r²SCAN + T-matrix predicts that substitutional lanthanum on the carbon site (LaC) in beta-silicon carbide (charge +3, La relaxed off the site) (remark: not checked against measurements; the defect's scattering is probably a little low; a weak resonance can come from the cell's size) has a resonant phonon-scattering frequency of 3.0 THz.

r²SCAN+rVV10 predicts that a shorted MIM capacitor with a wurtzite AlN(0001) dielectric and Mo(111) electrodes (8 cation planes thick, bcc Mo strained to fit the film, abrupt single-domain model) (remark: the same calculation in HSE06 missed its lab check; an electrode reconstructed) has an electron barrier (interface that the polarization points away from) of 2.82 eV, an electron barrier (interface that the polarization points toward) of 2.79 eV, a hole barrier (interface that the polarization points away from) of 2.11 eV and a hole barrier (interface that the polarization points toward) of 2.14 eV.

PBE0-D3(BJ)/SMD//B3LYP-D4 predicts that the aqueous oxidation of the Ge-Ge bond of GeH(GeH3)(OH)-GeH3 (a cluster model of germanium) by HO2⁻ (3 further explicit waters, etchant at 1 mol/L, an alternative to the lowest path found, multistep oxidation) (remark: this method missed its lab check; rough, as a constrained structure stands in for a saddle; ωB97M-V's barriers for Ge and SiGe are far above those from measured etch rates) has a Gibbs energy barrier at 25 °C (largest rise from the reactants or any minimum reached first) of 74.2 kJ/mol.

ωB97M-V/C-PCM//B3LYP-D4 gives the aqueous hydrolysis of the Si-N bond of SiF3-N(SiH3)2 (Si3N4 cluster model) assisted by ethylenediamine (EDA) (3 further explicit waters, etchant at 1 mol/L, associative path) (remark: this method missed its lab check; no saddle was found, so a constrained structure stands in for it) a Gibbs energy of the first transition state relative to the separated reactants (Si-O forms, 25 °C) of 29.6 kJ/mol.